r²SCAN+rVV10 with HSE06 band edges run on Fm-3m Na2Te(110) on R-3c Al2O3(01-12) finished: valence band lineup (Na2Te measured from Al2O3) = 3.03 eV, conduction band lineup (Na2Te measured from Al2O3) = -2.45 eV
r²SCAN+rVV10 with HSE06 band edges run on I-42m Ag2ZnSnS4(110) on P63mc ZnS(10-10) [4H polytype] finished: valence band lineup (Ag2ZnSnS4 measured from ZnS) = 0.819 eV, conduction band lineup (Ag2ZnSnS4 measured from ZnS) = -1.30 eV
r²SCAN+rVV10 with HSE06 band edges run on Fm-3m RbH(100) on P42/mnm ZnSb2O6(100) finished: valence band lineup (RbH measured from ZnSb2O6) = 2.99 eV, conduction band lineup (RbH measured from ZnSb2O6) = 4.08 eV
r²SCAN+rVV10 with HSE06 band edges run on Cu3TaSe4(110) on top of RbLaO2(10-14) finished: valence band lineup (Cu3TaSe4 measured from RbLaO2) = 0.739 eV, conduction band lineup (Cu3TaSe4 measured from RbLaO2) = -1.61 eV
r²SCAN+rVV10 with HSE06 band edges run on P(010) on top of Si2N2O(010) finished: valence band lineup (P measured from Si2N2O) = 2.86 eV, conduction band lineup (P measured from Si2N2O) = -3.40 eV
r²SCAN+rVV10 with HSE06 band edges run on P-3m1 HfS2(0001) on C2/c Bi2Ti4O11(20-1) finished: valence band lineup (HfS2 measured from Bi2Ti4O11) = 1.06 eV, conduction band lineup (HfS2 measured from Bi2Ti4O11) = -0.656 eV
r²SCAN+rVV10 with HSE06 band edges run on ZnSe(110) on top of Bi12SiO20(110) finished: valence band lineup (ZnSe measured from Bi12SiO20) = 0.846 eV, conduction band lineup (ZnSe measured from Bi12SiO20) = -0.183 eV
r²SCAN+rVV10 with HSE06 band edges run on Cu2WS4(001) on top of tetragonal BaTiO3(110) finished: valence band lineup (Cu2WS4 measured from BaTiO3) = 0.639 eV, conduction band lineup (Cu2WS4 measured from BaTiO3) = -0.343 eV
r²SCAN+rVV10 with HSE06 band edges run on MgB4(001) on top of BiCuS2(001) finished: valence band lineup (MgB4 measured from BiCuS2) = 1.40 eV, conduction band lineup (MgB4 measured from BiCuS2) = 0.876 eV
r²SCAN+rVV10 with HSE06 band edges run on P21/m Y2S3(10-1) on Pc Ag2ZnSiS4(010) finished: valence band lineup (Y2S3 measured from Ag2ZnSiS4) = 0.709 eV, conduction band lineup (Y2S3 measured from Ag2ZnSiS4) = 0.0713 eV
r²SCAN+rVV10 with HSE06 band edges run on Mg2NF(001) on top of Si(100) finished: valence band lineup (Mg2NF measured from Si) = -1.86 eV, conduction band lineup (Mg2NF measured from Si) = 0.699 eV
r²SCAN+rVV10 with HSE06 band edges run on BaMg2P2(10-11) on top of BaMg2Bi2(0001), fit 2 finished: valence band lineup (BaMg2P2 measured from BaMg2Bi2) = -1.11 eV, conduction band lineup (BaMg2P2 measured from BaMg2Bi2) = 0.0718 eV
r²SCAN+rVV10 with HSE06 band edges run on Fm-3m KF(100) on Fm-3m LaN(100) finished: valence band lineup (KF measured from LaN) = -5.68 eV, conduction band lineup (KF measured from LaN) = 2.08 eV
r²SCAN+rVV10 with HSE06 band edges run on Fm-3m Li2Se(110) on P-4m2 AlInP2(100) [zincblende (110)] finished: valence band lineup (Li2Se measured from AlInP2) = -1.03 eV, conduction band lineup (Li2Se measured from AlInP2) = 0.459 eV
r²SCAN+rVV10 with HSE06 band edges run on LaAsTe(001) on top of Si(110), fit 2 finished: valence band lineup (LaAsTe measured from Si) = 0.125 eV, conduction band lineup (LaAsTe measured from Si) = -0.535 eV
r²SCAN+rVV10 with HSE06 band edges run on R-3m KNdTe2(10-14) on F-43m GaAs(110) (remark: 4f levels left out) finished: valence band lineup (KNdTe2 measured from GaAs) = -0.251 eV, conduction band lineup (KNdTe2 measured from GaAs) = 0.0325 eV